[PBEsol] Si: silicon with 2 N, 1 Si and 1 H added, in charge state +1, structure 51d823: net change in energy since the start = -1.42 eV